[GGA-PBE] GaInS3 in No. 161, neutral native S interstitial (S_i), 30-atom cell, from the pure elements: E_form = 1.14 eV